Calculated properties

Task: estimate the DFT-r2SCAN result for Fe2Al3Si in Fd-3m (remark: The state that began with all its spins parallel has lost its moments, and lies 39 meV per spin above this order in r2SCAN, which is far less than parallel spins do in the model. So its spins don't follow the model, and none of these values can be relied on).
Answer: Curie–Weiss θ -783 K

Q: What does DFT-HSE06 give for CoRhTaO6 in P42nm?
A: The max abs(m) in Rh atomic spheres is 0.53 μ_B.

Q: What does r2SCAN + spin-orbit coupling give for n-type conduction in magnesium hydrogen selenite in P2<sub>1</sub>/c?
A: The largest ratio of power factor to scattering time at 300 K is 6.2 ×10¹⁰ W/(m K² s), the largest ratio of power factor to scattering time at 600 K is 15 ×10¹⁰ W/(m K² s) and the largest ratio of power factor to scattering time at 900 K is 22 ×10¹⁰ W/(m K² s).

Q: What does DFT-r2SCAN give for the 193Ir Mössbauer effect in LaYIr in C2/m?
A: The Ir quadrupole splitting is 4.94 mm/s, the EFG V<sub>zz</sub> (Ir) is 32.0 ×10²¹ V/m² and the quadrupole asymmetry parameter for iridium is 0.06.

Task: estimate the r2SCAN with HSE06 band edges result for Co on Zn's site in ZnSc2O4 in Fd-3m (in the growth that favours it most) (remark: further charges may be stable).
Answer: formation energy (E<sub>F</sub> = E<sub>g</sub>/2) 0.27 eV

Task: estimate the r2SCAN+rVV10 result for La<sub>2</sub>Os<sub>2</sub>Cl in P6<sub>3</sub>/mmc.
Answer: size of the Os NMR quadrupolar coupling C<sub>Q</sub> 185 MHz and highest nuclear quadrupole resonance frequency of osmium 92.6 MHz

Q: What does DFT-r2SCAN give for the 197Au Mössbauer spectrum of Ag5AuZn6 in Cmmm?
A: The Au quadrupole splitting is 0.28 mm/s.

Q: What does r2SCAN with HSE06 band edges give for a Na dopant on a Ba site in orthorhombic barium fluoride in Pnma (defect formation energy minimized over growth conditions) (remark: further charges may be stable)?
A: The ΔE<sub>f</sub>(q = 0) with the Fermi energy at the VBM is 0.71 eV.